Within r2SCAN+rVV10, AlV₃ (space group No. 63) is found to have an enthalpy of formation of -0.19 eV atom⁻¹.